We ran RPBE//rev-vdW-DF2 on the dissociation of adsorbed Cp into adsorbed cyclo[CCHCHCHCH] and an adsorbed H atom on W(110) and found that its forward barrier Ea,fwd, referenced to the adsorbed reactant is 0.94 eV.